First-principles data

With rev-vdW-DF2, we obtain for TaI5 on TaSi2(10-12) with Si termination and an I precoverage of 6.5 per nm² (1.53 nm² cell) (remark: this method missed its lab check on clean surfaces; the surface itself rearranges; an adsorbed state may be short-lived; it may split as it lands; the search may have missed a lower arrangement of the layer; the clean surface was searched harder than the layer; it binds differently on the clean surface) a change in adsorption energy relative to the clean surface (positive = weaker binding) of 2.13 eV. Calculations on COOH adsorbed on the Mo(110) surface with 2.3 preadsorbed EtCp ligands per nm² (1.75 nm² cell) with optB88-vdW//rev-vdW-DF2 (remark: the same calculation in rev-vdW-DF2 missed its lab check on clean surfaces; the clean surface's cell may differ in width) yield a change in adsorption energy relative to the clean surface (positive = weaker binding) of 0.24 eV. Calculations on RhCp(CO)2 adsorbed on Rh(211) precovered with 7.3 CO per nm² (1.78 nm² cell) with optB88-vdW//rev-vdW-DF2 (remark: the same calculation in rev-vdW-DF2 missed its lab check on clean surfaces; a bond is so stretched that an adsorbate may be little more than its pieces; it may split as it lands) yield a change in adsorption energy relative to the clean surface (positive = weaker binding) of 1.23 eV. With RPBE//rev-vdW-DF2, we obtain for Ir(Me-amd)(CO)2 adsorbed on Ir(111) precovered with 7.4 Si per nm² (1.61 nm² cell, Me-amd: N,N'-dimethylacetamidinate) (remark: the same calculation in rev-vdW-DF2 missed its lab check on clean surfaces; the surface itself rearranges; it binds differently on the clean surface) a change in adsorption energy relative to the clean surface (positive = weaker binding) of 0.10 eV. Calculations on Al(C2H5)3 adsorbed on Al-terminated RuAl(100) precovered with 1.9 chd per nm² (1.61 nm² cell, chd: 1,3-cyclohexadiene) with rev-vdW-DF2 (remark: this method missed its lab check on clean surfaces; the clean surface's cell may differ in width) yield a change in adsorption energy relative to the clean surface (positive = weaker binding) of -0.01 eV. With RPBE//rev-vdW-DF2, we obtain for Ru(dmbd)(CO)3 adsorbed on Ru(10-15) precovered with 5.9 O per nm² (1.69 nm² cell, dmbd: 2,3-dimethylbutadiene) (remark: the same calculation in rev-vdW-DF2 missed its lab check on clean surfaces; it may split as it lands; the search may have missed a lower arrangement of the layer; it binds differently on the clean surface) a change in adsorption energy relative to the clean surface (positive = weaker binding) of 1.65 eV. With RPBE//rev-vdW-DF2, we obtain for atomic Cl adsorbed on Si-terminated CoSi2(111) precovered with 0.7 iPr-dad per nm² (1.49 nm² cell, iPr-dad: 1,4-diisopropyl-1,4-diazabutadiene) (remark: the same calculation in rev-vdW-DF2 missed its lab check on clean surfaces; the clean surface's cell may differ in width) a change in adsorption energy relative to the clean surface (positive = weaker binding) of -0.12 eV. With RPBE//rev-vdW-DF2, we obtain for AlCl3 adsorbed on Al/Ni-terminated NiAl(110) precovered with 1.2 iPr-amd per nm² (1.64 nm² cell, iPr-amd: N,N'-diisopropylacetamidinate) (remark: the same calculation in rev-vdW-DF2 missed its lab check on clean surfaces; the clean surface's cell may differ in width) a change in adsorption energy relative to the clean surface (positive = weaker binding) of 1.11 eV. Calculations on the MoI4 adsorbate on the Si termination of Mo3Si(110) with an existing CH3 adlayer (7.4 CH3 nm⁻²) (1.35 nm² cell) with r2SCAN+rVV10//rev-vdW-DF2 (remark: the same calculation in rev-vdW-DF2 missed its lab check on clean surfaces; it may split as it lands; the layer has a lower arrangement that the search missed; it binds differently on the clean surface) yield a change in adsorption energy relative to the clean surface (positive = weaker binding) of 3.20 eV. Calculations on SiH3N(CH3)2 on NbSi2(10-12) with Si termination and an Cl precoverage of 9.1 per nm² (1.53 nm² cell) with r2SCAN+rVV10//rev-vdW-DF2 (remark: the same calculation in rev-vdW-DF2 missed its lab check on clean surfaces; the surface itself rearranges; an adsorbed state may be short-lived; it may split as it lands; the layer has a lower arrangement that the search missed; the search may have missed a lower arrangement of the layer; may include a further rebuilding of the surface; it binds differently on the clean surface) yield a change in adsorption energy relative to the clean surface (positive = weaker binding) of 1.36 eV. With optB88-vdW//rev-vdW-DF2, we obtain for SiH2I2 on Co/Si-terminated CoSi(100) + 3.2 Me-amd/nm² precoverage (1.56 nm² cell, Me-amd: N,N'-dimethylacetamidinate) (remark: the same calculation in rev-vdW-DF2 missed its lab check on clean surfaces; it may split as it lands; an adsorbate has partly split; an adsorbed state may be short-lived; the layer has a lower arrangement that the search missed; the clean surface's cell may differ in width; it binds differently on the clean surface) a change in adsorption energy relative to the clean surface (positive = weaker binding) of 1.62 eV. With rev-vdW-DF2, we obtain for Al(C2H5)3 adsorbed on Al/Sc-terminated Al3Sc(111) precovered with 2.5 (MeCp) per nm² (2.03 nm² cell) (remark: this method missed its lab check on clean surfaces; the surface itself rearranges; may include a further rebuilding of the surface; the clean surface's cell may differ in width; it binds differently on the clean surface) a change in adsorption energy relative to the clean surface (positive = weaker binding) of 0.56 eV. With RPBE//rev-vdW-DF2, we obtain for Si-terminated tetragonal MoSi2(112) with 1.8 C6H6 per nm² preadsorbed plus adsorbed atomic Cl (1.65 nm² cell) (remark: the same calculation in rev-vdW-DF2 missed its lab check on clean surfaces; an adsorbed state may be short-lived; the clean surface's cell may differ in width) a change in adsorption energy relative to the clean surface (positive = weaker binding) of 0.17 eV. Calculations on SiH2CH3 adsorbed on the Ni/Si-terminated (111) surface of NiSi precovered with 1.9 dmap per nm² (1.54 nm² cell, dmap: 1-dimethylamino-2-propoxide) with rev-vdW-DF2 (remark: this method missed its lab check on clean surfaces; the layer has a lower arrangement that the search missed; the clean surface's cell may differ in width) yield a change in adsorption energy relative to the clean surface (positive = weaker binding) of 0.09 eV. With RPBE//rev-vdW-DF2, we obtain for SiH2I2(ads) on C54-TiSi2(111) (Si-term., 5.9 I/nm² preadsorbed) (1.36 nm² cell) (remark: the same calculation in rev-vdW-DF2 missed its lab check on clean surfaces; a pose with a barely broken bond is lower; an adsorbed state may be short-lived; it may split as it lands; the layer has a lower arrangement that the search missed; it binds differently on the clean surface) a change in adsorption energy relative to the clean surface (positive = weaker binding) of 0.15 eV. Calculations on Ni(CH2CHCH2)(CH2CCH2) on nickel-terminated δ-Ni2Si(100) (axes b < a < c) with a pre-existing SiCl coverage of 8.6 per nm² (1.05 nm² cell) with r2SCAN+rVV10//rev-vdW-DF2 (remark: the same calculation in rev-vdW-DF2 missed its lab check on clean surfaces; the surface itself rearranges; the layer rearranges into a lower form than its reference; an adsorbed state may be short-lived; it binds differently on the clean surface) yield a change in adsorption energy relative to the clean surface (positive = weaker binding) of 3.61 eV.